Simulation summary

compound & space group & observed & method & result \\
\hline
Nb$_2$SiTe$_4$ & P2$_1$/c & - & r2SCAN+rVV10 & density 6.58 g/cm³; energy above competing phases -25 meV/atom; cohesive energy 4.62 eV/atom \\
Fe$_5$Ge$_6$Te$_6$ & P$\bar{3}$m1 & - & DFT-r2SCAN & density 6.32 g/cm³; energy above competing phases 64 meV/atom; cohesive energy 3.57 eV/atom; states at Fermi level 0.29 per eV per atom \\
FeCo7 & P-6m2 & - & DFT-r2SCAN & density 8.99 g/cm³; energy above competing phases 103 meV/atom; cohesive energy 4.67 eV/atom; states at Fermi level 0.90 per eV per atom \\
LiCd$_3$ & Pm$\bar{3}$m & - & DFT (LDA) & density 7.82 g/cm³; energy above competing phases 41 meV/atom; states at Fermi level 0.32 per eV per atom \\
NaNbSe2 & P63/mmc & - & r2SCAN+rVV10 & density 5.64 g/cm³; energy above competing phases -41 meV/atom; cohesive energy 4.53 eV/atom \\
Mg2TeS & P63/mmc & - & r2SCAN+rVV10 & density 4.00 g/cm³; energy above competing phases 103 meV/atom; cohesive energy 3.56 eV/atom \\
Y$_4$Si$_3$H$_4$Br$_4$F$_{10}$ & P$\bar{1}$ & - & DFT-r2SCAN & density 3.60 g/cm³; energy above competing phases 82 meV/atom; cohesive energy 4.80 eV/atom \\
Sr2AgSb & Fm-3m & - & r2SCAN+rVV10 & density 5.49 g/cm³; energy above competing phases 85 meV/atom; cohesive energy 3.26 eV/atom \\
Fr$_4$SF$_2$ & Cmmm & - & r2SCAN+rVV10 & density 6.40 g/cm³; energy above competing phases 107 meV/atom \\
Pa$_2$Ni$_2$In & P4/mbm & - & DFT-r2SCAN & density 11.84 g/cm³; energy above competing phases -90 meV/atom; cohesive energy 5.30 eV/atom; states at Fermi level 0.57 per eV per atom \\
LiY$_2$Au$_6$ & I4/mmm & - & DFT-r2SCAN & density 12.80 g/cm³; cohesive energy 4.06 eV/atom; states at Fermi level 0.29 per eV per atom \\
Ba2ScSbO6 & Fm-3m & Ba2ScSbO6 (tetragonal): density = 6.54 g/cm³ & DFT-r2SCAN & density 6.42 g/cm³; energy above competing phases -126 meV/atom; cohesive energy 5.72 eV/atom \\
Sr2Ag2Hg2Nb3O10 & Cmmm & - & r2SCAN+rVV10 & density 7.01 g/cm³; energy above competing phases 83 meV/atom; cohesive energy 5.57 eV/atom; states at Fermi level 0.06 per eV per atom \\
CaC$_5$ & Cmmm & - & DFT-r2SCAN & density 2.67 g/cm³; energy above competing phases 97 meV/atom; cohesive energy 6.71 eV/atom; states at Fermi level 0.25 per eV per atom \\
AgScSi2O6 & C2/c & - & DFT-r2SCAN & density 4.33 g/cm³; energy above competing phases 6 meV/atom; cohesive energy 6.14 eV/atom \\
Fe$_5$AlB$_2$ & I4/mcm & - & DFT-r2SCAN & density 6.68 g/cm³; energy above competing phases 93 meV/atom; cohesive energy 5.07 eV/atom; states at Fermi level 0.51 per eV per atom \\
Ba2TiNbO6 & Fm-3m & - & DFT-r2SCAN & density 6.40 g/cm³; energy above competing phases -3 meV/atom; cohesive energy 6.49 eV/atom; states at Fermi level 0.23 per eV per atom \\
Si$_{17}$C$_{18}$ & Cm & - & DFT-r2SCAN & density 3.23 g/cm³; energy above competing phases 46 meV/atom; cohesive energy 6.43 eV/atom \\
zinc-blende BeS & - & density = 2.36 g/cm³ (cubic, 298 K), cohesive energy = 200.8 kcal/mol (zincblende) & DFT-r2SCAN & density 2.35 g/cm³; cohesive energy 4.59 eV/atom \\
LiPt$_2$Al$_4$ & P4/mmm & - & DFT-r2SCAN & density 7.86 g/cm³; energy above competing phases 6 meV/atom; cohesive energy 4.84 eV/atom; states at Fermi level 0.30 per eV per atom \\
Ca$_3$LaSn$_4$ & Pmm2 & - & MS2 & density 4.93 g/cm³; states at Fermi level 0.59 per eV per atom \\
Fe$_5$O$_6$ & P$\bar{1}$ & - & r2SCAN+U & density 5.29 g/cm³; energy above competing phases 76 meV/atom \\
Zr$_2$Al$_5$Si & P$\bar{4}$m2 & - & DFT-r2SCAN & density 4.24 g/cm³; energy above competing phases 17 meV/atom; cohesive energy 4.75 eV/atom; states at Fermi level 0.20 per eV per atom \\
Zn$_2$WMo$_2$O$_8$ & Cmc2$_1$ & - & DFT-r2SCAN & density 7.35 g/cm³; energy above competing phases -8 meV/atom; cohesive energy 5.45 eV/atom \\
CaPt$_2$AuB & Pmm2 & - & DFT-r2SCAN & density 12.96 g/cm³; energy above competing phases 83 meV/atom; cohesive energy 5.25 eV/atom; states at Fermi level 0.21 per eV per atom \\
YZr$_9$O$_{20}$ & P1 & - & DFT-r2SCAN & density 5.89 g/cm³; energy above competing phases 70 meV/atom; cohesive energy 7.35 eV/atom \\
Sr$_3$Al$_2$Si$_3$O$_{12}$ & Ia$\bar{3}$d & - & DFT-r2SCAN & density 4.39 g/cm³; energy above competing phases 82 meV/atom; cohesive energy 6.24 eV/atom \\
Li2TlBi & Fm-3m & - & DFT-r2SCAN & density 7.75 g/cm³; cohesive energy 2.30 eV/atom \\
Ba$_3$GeO$_4$ & Pmn2$_1$ & - & r2SCAN+rVV10 & density 5.75 g/cm³; energy above competing phases 134 meV/atom; cohesive energy 5.29 eV/atom \\
SrSc$_4$O$_6$ & Cmcm & - & DFT-r2SCAN & density 4.55 g/cm³; energy above competing phases 78 meV/atom; cohesive energy 6.61 eV/atom; states at Fermi level 0.33 per eV per atom \\
BiMgAlS$_4$ & P4/nnc & - & DFT-r2SCAN & density 4.01 g/cm³; energy above competing phases 175 meV/atom; cohesive energy 3.69 eV/atom \\
beta-AuSe & - & - & rev-vdW-DF2 & density 9.83 g/cm³; energy above competing phases -29 meV/atom; states at Fermi level 0.12 per eV per atom \\